Task: estimate the rMS-RPBEl result for the (001) surface plane of tetragonal PdTeI in P4_2/mmc (film thickness 5.6 Å).
Answer: electronic density of states near the Fermi level (within about 0.2 eV) 0.676 states/eV per atom

Q: What does HISS give for tetragonal Ni2AgAl3 in P4/mmm?
A: The electronic density of states near the Fermi level (within about 0.4 eV) is 0.216 states/eV per atom.

Q: What does LDA give for the (110) surface plane of cubic RuRhZnSn in F-43m (film thickness 8.7 Å) (remark: doubtful)?
A: The electronic density of states near the Fermi level (within about 0.2 eV) is 0.694 states/eV per atom.

Task: estimate the HSE06 result for a neutral carbon-on-nitrogen antisite in tetragonal Al4CN2O in I-42m (periodic cell with 40 atoms).
Answer: theoretical largest gap near EF 1.689 eV, theoretical E_gap (HOMO-LUMO) 1.155 eV, net spin magnetization integrated over the cell 1 μ_B and largest on-site spin moment 0.365 μ_B